We ran MS-B86bl on a Te-for-Sb substitution (TeSb) (site 4 of 4) in ordered In0.625Al0.375As0.5Sb0.5 (#160) (1 in 12) (remark: doubtful: it includes the strain energy of another functional's geometry) and found that its ΔE_sub is 0.27 eV.
When a Ge-for-Tl substitution (GeTl) in Li3Tl (#225) (1 in 8) is calculated with MS1 (remark: doubtful: it includes the strain energy of another functional's geometry), the ΔE_sub is -0.04 eV.
We ran SevenNet-l3i5 (machine-learned potential) on an In-for-Hf substitution (InHf) (site 1 of 3) in Hf3O8Sn (#3) (1 in 6) and found that its ΔE_sub is 7.40 eV.
We ran OFR2 on a Nb-for-Ti substitution (NbTi) in CoCrTi2 (#225) (1 in 16) (remark: doubtful: it includes the strain energy of another functional's geometry) and found that its ΔE_sub is 0.36 eV.
When an I-for-Br substitution (IBr) (site 1 of 3) in C6NH6Br3 (#11) (1 in 6) is calculated with r²SCAN+D3(BJ), the ΔE_sub is 0.33 eV.
We ran DFT-r2SCAN on an In-for-Bi substitution (InBi) (9-fold site) in Bi3La7N2 (#139) (1 in 6) and found that its ΔE_sub is 1.11 eV.
When an Ag-for-Pd substitution (AgPd) (12-fold site) in Al2Pd5 (#15) (1 in 20) is calculated with DFT (LDA) (remark: doubtful: it includes the strain energy of another functional's geometry), the ΔE_sub is 0.65 eV.
When Al substituting for Ge (4-fold site) in Sr2MgRh4Ge3 (C222) (1 in 9) is calculated with DFT-r2SCAN, the ΔE_sub is -0.07 eV.
When an Al-for-Cd substitution (AlCd) in ordered Mg0.25Cd0.25Hg0.5Te (#160) (1 in 4) is calculated with DFT-HSE06 (remark: doubtful: it includes the strain energy of another functional's geometry), the ΔE_sub is 0.95 eV.
We ran WC on a Br-for-Te substitution (BrTe) (8-fold site) in PbTe3Tl4 (#140) (1 in 12) (remark: doubtful) and found that its ΔE_sub is -0.87 eV.
We ran DFT-r2SCAN on a C-for-N substitution (CN) in AsCdNTh (#166) (1 in 8) and found that its ΔE_sub is 3.83 eV.
We ran DFT-r2SCAN on an As-for-O substitution (AsO) (next to 1 Mo) in cupric molybdate-III (#2) (1 in 16) (remark: not the ground state) and found that its ΔE_sub is 3.06 eV.
When a Bi-for-S substitution (BiS) (site 1 of 4) in ordered Cd0.5Hg0.5S0.5Se0.5 (#8) (1 in 8) is calculated with vdW-DF-cx (remark: doubtful: it includes the strain energy of another functional's geometry), the ΔE_sub is 2.37 eV.
We ran r²SCAN+D3(BJ) on a Sn-for-Al substitution (SnAl) in AlCuSTe (#24) (1 in 8) and found that its ΔE_sub is 2.16 eV.
We ran r²SCAN+D3(BJ) on Sc substituting for Bi (6-fold site) in laitakarite (Bi4Se3) (R-3m) (1 in 16) and found that its ΔE_sub is -3.38 eV.
When an As-for-Se substitution (AsSe) (next to 4 Cd) in Cd2HgSe3 (#119) (1 in 15) is calculated with DFT-PBEsol, the ΔE_sub is 1.93 eV.